DFT results

[ωB97M-V//r²SCAN+rVV10] amorphous SiO2 with 4.1×10¹⁴ OH/cm², reaction O-[C3H9Si]* + Ru(EtCp)2 → O-Ru(EtCp)* + [C3H9Si]EtCp (Ru(EtCp)2 = bis(ethylcyclopentadienyl)ruthenium) at a full inhibitor layer of hexamethyldisilazane (bound by SiMe3(NHSiMe3) + H* → SiC3H9* + SiC3H11N; 2.8 per nm²), less one molecule per cell,, lateral cell area: 1.45 nm² (remark: not checked against measurements; one patch of a glass that a learned potential made; the slab has a lower form): energy change of reaction from isolated reactants to adsorbed products = 2.69 eV
[DD-PBE0 on HSE06 geometries] InGaZnO4 (P2/m), mercury substitutional on gallium, Ga and Zn ordered in rows, charge 0, spin 1/2, about Cs symmetry, nucleus: Zn with 5 O at 1.98 to 2.18 Å, 2.07 Å from the atom with the most spin, mean of 2 alike: ⁶⁷Zn quadrupolar coupling constant CQ = 15.6 MHz, Voronoi spin population of the atom = -0.001 electrons
[r²SCAN ΔSCF on r²SCAN+rVV10 geometries] Si(100)-(2×1), with one H on each dimer atom, C atom (in C3H8N; bonded to 3 H and C) of the adsorbed product of the step Si-H* + Hf(NEtMe)4 → Si-NEtMe* + HfH(NEtMe)3, coverage 0.85 per nm² (remark: the product may have lower forms): BE(C 1s) relative to E_vac of the surface prior to adsorption (single-line experimental calibration) = 289.49 eV
[r²SCAN on HSE06 geometries] beta-Si3N4, hydrogen–silicon defect pair (H_i–Si_N), charge -1, spin 1/2, on the N site with 3 Si at a mean 1.74 Å, about C1 symmetry, nucleus: Si with 4 N at 1.71 to 1.74 Å, 4.75 Å from the atom with the most spin (remark: this charge is never the stable one): Voronoi spin population of the atom = 0.009 electrons
[r²SCAN on r²SCAN+rVV10 geometries] bare Ru(0001), C atom (in C5H4; bonded to H and 2 C, and to Ru of the surface; C-C 1.47 to 1.48 Å, C-surface Ru 2.10 Å; one of 2 alike) of the adsorbed product of the step C5H5* → C5H4* + H* (earlier: Cp is adsorbed alone), coverage 0.99 per nm² (remark: the product may have lower forms): Bader atomic charge q(C) in the electronic ground state = -0.16 e, final-state Bader charge of C, including the core-hole charge = -1.16 e, Bader electrons gained by the adsorbate upon core-hole creation (overestimates the charge transfer) = 0.85
[r2SCAN meta-GGA] monoclinic HfO2, arsenic substitutional on hafnium, μ_tot(q = -3) = 0 μB, μ_tot(q = -4) = 1 μB (remark: one charge is never the lowest (negative U); the same atoms are lower as another defect; a lower electronic state was found; it has rearranged away from the named sites; one vibration describes it poorly; one charge would lose its carrier to a band; from an extrapolated curve; such values missed their lab check): Huang–Rhys S of the final charge state -4 after a vertical transition at the geometry of charge state -3 = 110
[RPBE ΔSCF on r²SCAN+rVV10 geometries] Mo(110)-(2×1) with 0.5 ML of O in threefold hollow sites, C atom (in CO; bonded to O, and to 2 Mo of the surface) of reacted Mo(CO)6 (split into C5MoO5 (on Mo and O) and CO (on Mo)), adsorbate coverage of 0.89 per nm² (remark: not checked against measurements; other products may be lower): chemical shift ΔEb of the C 1s photoelectron line after adding the work function of the surface without adsorbates, taking C attached to O and Mo in gas-phase Mo hexacarbonyl as zero = -3.06 eV